{"compound": "4H-silicon carbide", "space_group": "P63mc, hexagonal", "system": "B-for-C substitution next to a vanadium-for-Si substitution, 4H polytype, charge -1, spin 1/2, on the quasi-cubic site of C and the quasi-cubic site of Si, about Cs symmetry, nucleus: Si with 4 C at 1.85 to 1.89 Å, 3.1 Å from the atom with the most spin, mean of 2 alike", "method": "PBEsol on HSE06 geometries", "remark": "a mean over unlike nuclei or directions; sensitive to the k-mesh", "Voronoi atomic spin population ρ [electrons]": 0.012}
{"compound": "polar orthorhombic hafnium oxide", "space_group": "Pca21, orthorhombic", "system": "Sr-for-Hf substitution next to H in an interstitial position, charge 0, spin 1/2, about C1 symmetry, nucleus: Hf with 7 O at 2.01 to 2.32 Å, 2.09 Å from the atom with the most spin", "method": "PBEsol on HSE06 geometries", "remark": "this charge is never the stable one; the electron may be partly the host's own", "Voronoi atomic spin population ρ [electrons]": -0.007}
{"compound": "diamond cubic silicon", "space_group": "Fd-3m, cubic", "system": "substitutional N dopant next to a substitutional Se dopant, charge 0, spin 1/2, about C3v symmetry, nucleus: Si with 4 Si at 2.36 Å, 5.88 Å from the atom with the most spin, mean of 6 alike", "method": "DD-PBE0 on HSE06 geometries", "remark": "the cell is far too small for this state; sensitive to the k-mesh", "Voronoi atomic spin population ρ [electrons]": 0.007}